Computed values

We ran RPBE//r²SCAN+rVV10 on the removal of one surface atom as SiCl3(g) on Si0.5Ge0.5(100)-(2×1) with one H per dimer atom, after adsorption of 3.3 HCl per nm² (simulation cell with a 1.23 nm² cross-section parallel to the surface) (remark: not checked against measurements; a rebuilt layer, which a real surface needn't reach; an upper bound; one random arrangement of the alloy) and found that its minimum removal energy over the sites sampled, any ligands coming from the surface is 2.06 eV. When the removal of one surface atom as SiF(g) on silicon (100)-(2×1) with a single bromine on each dimer atom, after 0.8 Br per nm² are replaced by fluorine (simulation cell with a 1.18 nm² cross-section parallel to the surface) is calculated with r²SCAN+rVV10 (remark: not checked against measurements; an upper bound), the minimum removal energy over the sites sampled, any ligands coming from the surface is 6.19 eV. We ran RPBE//r²SCAN+rVV10 on the removal of one surface atom as H2O(g) on TiO2-terminated (001) surface of tetragonal SrTiO3, bare before adsorbing 2.5 HF per nm² (simulation cell with a 1.21 nm² cross-section parallel to the surface) (remark: not checked against measurements; a rebuilt layer, which a real surface needn't reach; an upper bound) and found that its minimum removal energy over the sites sampled, any ligands coming from the surface is 0.85 eV. When the removal of one surface atom as GeCl2(g) on partially Cl-substituted Ge(111):H (one H per top Ge atom, 4.8 H nm⁻² exchanged for Cl) (simulation cell with a 1.25 nm² cross-section parallel to the surface) is calculated with HSE06//r²SCAN+rVV10 (remark: not checked against measurements; an upper bound), the minimum removal energy over the sites sampled, any ligands coming from the surface is 3.71 eV.